VCr₂Mn (I4/mmm), cadmium at the manganese position, substitution level 1/8 by HSEsol -> N(E) within ~0.4 eV of EF 0.392 states/eV per atom
Mg₂LaAs₂ (P-3m1), potassium at the lanthanum position, substitution level 1/9 by DFT (LDA) -> N(E) within ~0.4 eV of EF 0.335 states/eV per atom
V₃Mo₃B₄ (C2), manganese at the vanadium position (12-fold site), substitution level 1/9 by HLE17 (remark: doubtful) -> N(E) within ~0.4 eV of EF 0.428 states/eV per atom, spin polarization around the Fermi energy 9.32 %, total spin moment ms of the cell 4.335 μB, maximum site-projected spin moment 3.429 μB
InGa₆P₂N₂Sb₃ (Cm) by DFT-PBEsol -> N(E) within ~0.4 eV of EF 0.161 states/eV per atom
Sc₄BiSbS₂ (C2/c) by DFT-PBEsol -> N(E) within ~0.4 eV of EF 0.533 states/eV per atom, maximum phonon frequency at Γ (simulation cell) 290.5 1/cm, formation energy referenced to the Pmmn phases of Sc₂SbS and Sc₂BiS 2.922 meV per atom
Zr₆NO₂ (Pnnm) by DFT-r2SCAN -> N(E) within ~0.4 eV of EF 0.547 states/eV per atom
Ti₂MoGe₂Si₄ (C222), gallium at the germanium position, substitution level 1/8 by BEEF-vdW -> N(E) within ~0.4 eV of EF 0.338 states/eV per atom
C15 CaPd2 (Fd-3m), Na substituting for Ca, 12.5% Na by DFT-r2SCAN -> N(E) within ~0.4 eV of EF 0.437 states/eV per atom
RuIr₃ (P4/mmm), gold at the iridium position (next to 8 Ir and 4 Ru), substitution level 1/24 by r2SCAN+rVV10 -> N(E) within ~0.4 eV of EF 0.883 states/eV per atom
Co₄SiGe (Pmn2₁) by DFT-HSE06 (remark: doubtful: the cells may be in different spin or electronic states, so their differences needn't come from the stated change) -> N(E) within ~0.4 eV of EF 0.317 states/eV per atom, spin polarization around the Fermi energy -22.39 %, maximum site-projected spin moment 1.520 μB
Ag₃Cu₄ (R3), lithium at the copper position (site 1 of 2), with 6.25% lithium by DFT-PBEsol -> N(E) within ~0.4 eV of EF 0.286 states/eV per atom
modified-fluorite ruthenium dioxide by WC -> N(E) within ~0.4 eV of EF 0.545 states/eV per atom
Cr₆MnFe (P4/mmm), nickel at the iron position, substitution level 1/4 by DFT-r2SCAN (remark: doubtful: the cells may be in different spin or electronic states, so their differences needn't come from the stated change) -> N(E) within ~0.4 eV of EF 0.509 states/eV per atom, spin polarization around the Fermi energy 4.41 %, total spin moment ms of the cell 8.047 μB
Sr₉In₃O₂ (P-3m1) by WC -> N(E) within ~0.4 eV of EF 0.814 states/eV per atom
Sn₃Ge₄Si₅ (Pm), phosphorus at the germanium position (next to 2 Ge and 2 Si), substitution level 1/8 by r2SCAN+SOC -> N(E) within ~0.4 eV of EF 0.128 states/eV per atom
HfTaNb₄B₈ (C2/m) by DFT-r2SCAN -> N(E) within ~0.4 eV of EF 0.236 states/eV per atom, formation energy referenced to the Immm phases of HfNb₂B₄ and TaNb₂B₄ -3.245 meV per atom
Mn₆IrCo (P-6m2), neutral cobalt-on-manganese antisite (site 2 of 2), 24-atom supercell by DFT-HSE06 -> N(E) within ~0.4 eV of EF 0.698 states/eV per atom
Ca₃Ni₂O₆ (I4/mmm) by DFT-PBEsol -> N(E) within ~0.4 eV of EF 0.423 states/eV per atom, spin polarization around the Fermi energy 14.52 %, maximum site-projected spin moment 0.562 μB
Sr₂RhPt₃Si₄ (P-4m2), neutral platinum interstitial, 30-atom supercell by BEEF-vdW -> N(E) within ~0.4 eV of EF 0.458 states/eV per atom
NbW₃S₃Se₅ (Pm), nitrogen at the sulfur position (site 2 of 3), substitution level 1/6 by mTASK -> N(E) within ~0.4 eV of EF 0.254 states/eV per atom
Be2Re (P63/mmc) by HISS -> N(E) within ~0.4 eV of EF 0.253 states/eV per atom
Sr₂Ca₃Zn₂ (P-1) by DFT-PBEsol -> N(E) within ~0.4 eV of EF 1.199 states/eV per atom
MAX-phase Ti₂GaN, zirconium at the titanium position, substitution level 1/16 by DFT-r2SCAN -> N(E) within ~0.4 eV of EF 0.418 states/eV per atom
Pt₄GaSn (P4/mmm), zinc at the gallium position, substitution level 1/4 by DFT-PBEsol -> N(E) within ~0.4 eV of EF 0.363 states/eV per atom